* one Pt atom on free-standing pristine monolayer 1H-WSe2, at 4% biaxial tension: RPBE on r2SCAN+rVV10 geometries (remark: the same calculation in r2SCAN+rVV10 missed its lab check; the top is a crossing of two electronic states) energy relative to the free atom (at the transition state for passing through) -0.67 eV
* amorphous La2Si2O7, reaction Si-O + HF → Si-F + H-O of one molecule with one Si-O bond, at one 1.61 Å bond picked as typical, with the attacked Si bonded to 4 O, and the leaving O to 1 Si and 3 La at angles of 94°, 96° and 145° to the bond, with the molecule beside it, before it reacts: r2SCAN+rVV10 (remark: a learned potential made the glass; other bonds change too) distance from the attacked Si to the leaving O 1.61 Å, distance from the attacked Si to the molecule's F 3.62 Å, distance from the molecule's F to the transferred H 1.04 Å, distance from the leaving O to the transferred H 3.20 Å
* monoclinic HfO2, V_O–C_O center, O sites with 4 Hf ligands, mean bond length 2.20 Å, and 3 Hf ligands, mean bond length 2.08 Å, net spin moment 0 μB when the charge is +2 and 1 μB when it is +1, metastable geometry at charge +1: r²SCAN (remark: it has rearranged away from the named sites; one charge is never the lowest (negative U); such values missed their lab check) relaxation energy (charge +2, from the geometry of charge +1) 1.32 eV
* NiF2(110), reaction NiI* + F* + HI(g) → NiI2* + HF(g) at a top Ni atom (originally bonded to 5 F), 1.20 nm² cell: RPBE//r2SCAN+rVV10 (remark: not checked against measurements) reaction energy of the ligand's uptake 0.51 eV
* bare RuAl(110), ordered monolayer of the carboxylic acid C13H23F3O2 (R-COOH → RCOO* + ½ H2, R = 12,12,12-trifluorododecyl), 3.19 molecules per nm², 2 per cell: optB88-vdW on rev-vdW-DF2 geometries (remark: not checked against measurements; r2SCAN+rVV10's magnetism here may be an artefact; noisy by about 0.05 eV) work function of the uncoated surface 4.92 eV
* solid Ti(C10H24N2P)2(NMe2)2 (C10H24N2P has SMILES CN(C)P(=[N-])(C(C)(C)C)C(C)(C)C), molecular crystal, SG P21/c, 4 f.u./primitive cell: r2SCAN-D4//rev-vdW-DF2 (remark: the same calculation in rev-vdW-DF2 missed its lab check on differences between like compounds) static sublimation energy (no vibrations) 130.7 kJ/mol, sublimation enthalpy at 298 K (estimated as the static energy minus 2RT) 125.7 kJ/mol, D4 dispersion part of the static sublimation energy 99.5 kJ/mol
* the reaction SiH2I2* → SiHI2* + H* on Si-terminated NbSi2(10-12) precovered with 6.5 Br per nm², 1.53 nm² cell: optB88-vdW//rev-vdW-DF2 (remark: not checked against measurements; the surface itself rearranges; the layer rearranges into a higher form than its reference, and a lower one may exist) reaction energy (each species adsorbed separately) 0.32 eV
* uncovered β-Mo2N (001) surface, ordered monolayer of the carboxylic acid C9H18O2 (R-COOH → RCOO* + ½ H2, R = octyl): rev-vdW-DF2 (remark: not checked against measurements; r2SCAN+rVV10's magnetism here may be an artefact; the uncoated surface has a lower, rebuilt form; a small difference, which magnifies errors) reaction energy per added molecule (on going from 3.69 to 5.54 per nm², negative if favourable) -3.2 eV
* acid hydrolysis of the Si–N bond in the SiCN cluster model SiF3-N(CH3)SiH3 by aqueous H3O⁺, extra explicit waters: 3, etchant: 1 M, mechanism: associative: r2SCAN-D4/SMD//B3LYP-D4 (remark: this method missed its lab check; in ωB97M-V/SMD it lies below a neighboring minimum, so is no barrier from that side) Gibbs energy of the third transition state relative to the separated reactants (H transfer, 25 °C) 5.7 kJ/mol
* amorphous oxide of Ga and Zn in the atomic ratio 1:1, O atom (bonded to 2 Ga and 1 Zn at 1.86 to 2.01 Å), sample 3, generated by quenching, no defect introduced: r2SCAN with semicore states (remark: such values missed their lab check; a learned potential made the glass) quadrupole coupling C_Q of ¹⁷O -4.94 MHz
* reaction AlH(N(CH3)2)* → AlH* + N(CH3)2* on Al/Cu-terminated θ-CuAl2(101): rev-vdW-DF2 (remark: this method missed its lab check) activation barrier from the adsorbed reactant 0.95 eV
* MgO [Fm-3m], Os on Mg's site, charge -1, spin 1/2, about D4h symmetry, nucleus: Os with 6 O at 2.19 to 2.43 Å, part of the defect and with the most spin: PBEsol on HSE06 geometries net spin on the atom (in its Voronoi cell) 0.528 electrons
* Cl on O's site in amorphous In-Ga-Zn oxide (In:Ga:Zn = 2:3:1), at an O site originally bonded to Ga at 1.88 Å, Ga at 2.02 Å, Zn at 2.12 Å, In at 2.22 Å: HSE06 (remark: a learned potential made the glass; not checked against measurements; one site in one model; one of its charges may have a lower form; includes a lasting rearrangement of the glass) transition level below conduction band (+1/-1) -0.79 eV
* Ti monomer on Rh(110): transition-state theory on r2SCAN+rVV10 with PBEsol's prefactor (remark: this method missed its lab check on barriers; the adatom is metastable, as it's lower once it enters or rearranges the surface; the slab's magnetism may be an artefact; only a scale, as the barrier is under 3 kT) rate per path of hopping in the easiest direction (25 °C) 1.7e+11 s⁻¹, rate per path of hopping in the easiest direction (100 °C) 2.7e+11 s⁻¹, rate per path of hopping in the easiest direction (250 °C) 4.4e+11 s⁻¹, rate per path of hopping in the easiest direction (400 °C) 5.9e+11 s⁻¹
* reaction Ni(CH2CHCH2)(Cp)* → Ni(CH2CHCH)(Cp)* + H* on Ni/Si-terminated NiSi(010) (axes b < a < c): rev-vdW-DF2 C-H distance in the transition state (breaking bond) 1.49 Å, magnitude of the transition state's imaginary frequency (rigid slab) 1249 cm-1, net Bader charge on the adsorbate in the transition state -1.57 e, zero-point correction to the forward barrier -0.17 eV
* amorphous 1:1:2 indium-gallium-zinc oxide, Zn atom (bonded to 4 O; 3.66 Å from the defect) at interstitial H (charge -1; as H on metal; nearest metals Zn at 1.6 Å, Ga at 1.7 Å, Ga at 3.5 Å, In at 3.5 Å and In at 3.6 Å): r²SCAN (remark: not checked against measurements; a learned potential made the glass; usually not the lowest form at this charge; without the cell's charged background, about 0.2 eV higher per unit of positive charge; with the core hole its sign may differ) initial-state Zn 1s binding-energy shift (relative to its element's mean in the defect-free film) 0.14 eV, initial-state Zn 1s binding-energy shift (relative to the same atom without the defect) 0.08 eV
* a shorted capacitor of wurtzite Al0.67Sc0.33N (0001) on Pt(111) and under Nb-ended NbN(111), 8 cation planes thick, ordered alloy with zigzag chains of the rarer cation, fcc Pt and rock-salt NbN strained to fit the film, abrupt single-domain model: PBEsol on r2SCAN+rVV10 geometries (remark: not checked against measurements; the top electrode is strained by up to 5.0%; a band edge is near the Fermi level in r2SCAN+rVV10, so carriers may spill into the film; such voltages were far off in lab checks, mostly with the wrong sign) built-in voltage (top electron barrier minus bottom, at zero displacement field) -1.09 V
* gas-phase addition Mo((CH3)3CN)2Cl2 + SiH2Cl2 → Mo(SiH2ClNC(CH3)3)((CH3)3CN)Cl3: ωB97X-D3(BJ) Hirshfeld charge on the Mo in the first reactant 0.70 e, Si-Cl distance (reacting bond in the second reactant) 2.04 Å, Si-Cl Mayer bond order (reacting bond in the second reactant) 1.18, Hirshfeld charge on the Si in the second reactant 0.35 e
* interstitial N at the coincidence interface of Si-terminated NiSi2(111) with N-terminated TiN(111), most stable site, one solute atom per 0.88 nm², matched at 7:12 surface cells, rotated by 10.9°, TiN strained by -2.8% and -2.8%: r²SCAN (remark: an idealized interface, with no sites tried inside the TiN) shortest N-Si distance from the solute 1.69 Å, Bader charge of the N solute -2.40 e, Voronoi volume of the N solute 11.4 Å³
* monoclinic Ga2O3, Li_i–Ca_Ga center, charge-state-specific ground-state geometry: DD-r2SCAN (remark: the supercell may bias an open shell's anisotropy; not checked against measurements) lowest principal value of the elastic dipole (positive if it expands the crystal) (charge +1, Fermi level at the valence band top) 14.5 eV, middle principal value of the elastic dipole (positive if it expands the crystal) (charge +1, Fermi level at the valence band top) 23.9 eV, highest principal value of the elastic dipole (positive if it expands the crystal) (charge +1, Fermi level at the valence band top) 29.7 eV
* diffusion of the pair of substitutional Al and a vacancy on Ta sites along the (11-22) twin boundary in WC-type TaN: r²SCAN (remark: not checked against measurements) migration barrier (along [1-100]) 2.68 eV, migration barrier (along [11-2-3]) 2.63 eV
* NbC [Fm-3m, #225], beryllium diffusion by exchange with a vacancy, on the C sublattice, in a pair with one C vacancy: RPBE on r2SCAN geometries (remark: not checked against measurements; the ideal crystal is unstable in this method) solute-vacancy binding energy (positive if they attract) -0.13 eV
* amorphous In-Zn oxide (In:Zn = 2:1), O atom (bonded to 3 In and 1 Zn at 2.06 to 2.18 Å), defect-free, quenched sample 5: r2SCAN with semicore states (remark: such values missed their lab check; a learned potential made the glass) quadrupole coupling C_Q of ¹⁷O -2.81 MHz
* Al(CH3)2Cl adsorbed on Al-terminated Al3Ta(110) precovered with 7.2 Br per nm², cell cross-section 1.4 nm^2: optB88-vdW//rev-vdW-DF2 (remark: the same calculation in rev-vdW-DF2 missed its lab check on clean surfaces; the surface itself rearranges; the layer rearranges into a lower form than its reference; may include a further rebuilding of the surface) adsorption energy (negative if bound) -0.68 eV
* the second transition state in the aqueous cleavage of the Al-O bond of Al(OH)F(H2O)-OAl(OH)2(H2O) (a cluster model of Al2O3) by H3PO4, 3 further explicit waters, etchant at 1 mol/L, a path on which the metal first binds the new group; at this point: Al-O breaks: ωB97M-V/SMD//B3LYP-D4 Al-O Wiberg bond order (bond to the leaving group) 0.07, intrinsic atomic orbital charge on the central Al 1.54 e, intrinsic atomic orbital charge on the leaving O -0.89 e
* clean Cu(111), surface Cu atom (bonded to 9 Cu, and to Br of the adsorbate; 0.1 Å above the adsorbate-free surface's top heavy atom; one of 6 alike) beside reacted GaBr3 (split into BrGa (on Cu) and 2 × Br (on Cu)), surface coverage 1.14 nm⁻²: r2SCAN+rVV10 (remark: other products may be lower) shortest bond length Cu-Cu 2.48 Å, longest bond length Cu-Cu 2.59 Å, bond length Cu-Br (to the adsorbate) 2.50 Å
* second transition state in the aqueous cleavage of the Si-O bond of Si(OH)3-OTi(OH)3 (a cluster model of a silicate of Ti) by acid hydrolysis with H3O⁺, 3 further explicit waters, etchant at 1 mol/L, associative path; at this point: Si-O breaks: B3LYP-D4/C-PCM Si-O distance (bond to the leaving group) 2.256 Å, magnitude of the imaginary frequency 172 cm-1
* wurtzite AlN [P63mc, #186], Ti_Al–Li_Al center, charge -1, atom: N with 1 Ti at 1.83 Å, 2 Al at 1.86 Å and 1 Li at 2.12 Å, 1.8 Å from the defect: r2SCAN ΔSCF (remark: such values missed their lab check) core-level N 1s binding-energy shift (relative to the perfect crystal) -0.90 eV, initial-state part of the N 1s shift (relative to the perfect crystal) -0.48 eV, final-state (screening) part of the N 1s shift (relative to the perfect crystal) -0.42 eV
* zircon-type ZrSiO4, point defect Y_Zr, charge +1, spin 1, about C1 symmetry, nucleus: O with 1 Si at 1.66 Å and 2 Zr at 2.13 to 2.81 Å, 5.08 Å from the atom with the most spin: HSE06 isotropic ¹⁷O hyperfine coupling a -27.8 MHz, axial ¹⁷O hyperfine coupling b (A∥ = a + 2b) -45.1 MHz, quadrupole coupling eQVzz/h of ¹⁷O -9.55 MHz, field-gradient asymmetry η 0.77, net spin on the atom (in its Voronoi cell) 0.560 electrons, net s spin on the atom (in its PAW sphere) 0.011 electrons
* alpha-quartz SiO2, F_i–Hf_Si center, M_tot = 0 μ_B at q = +1, M_tot = 1 μ_B at q = 0, metastable state at q = 0: HSE06 (remark: it has rearranged away from the named sites; the same atoms are lower as another defect; one vibration describes it poorly; from an extrapolated curve; such values missed their lab check) Huang Rhys factor (charge +1, from the geometry of charge 0) 82
* zinc-blende ZnSe [F-43m, #216], point defect Se_Zn, charge 0, atom: Zn with 4 Se at 2.37 to 2.49 Å, 4.7 Å from the defect: PBEsol ΔSCF on r2SCAN geometries (remark: such values missed their lab check, which had only other elements) core-level Zn 2p binding-energy shift (relative to the perfect crystal) -0.23 eV
* cleavage of the Ge–O bond by H3PO4 in water for the GeCl(OH)2-OGeH3 cluster model of GeO2, extra explicit waters: 3, etchant: 1 M, mechanism: associative: r2SCAN-D4/SMD//B3LYP-D4 (remark: this method missed its lab check; the change with temperature is unreliable) log10 of the Eyring rate per bond in s⁻¹ (80 °C, 1 mol/L of etchant) 7.8, log10 of the Eyring rate per bond in s⁻¹ (160 °C, 1 mol/L of etchant) 6.7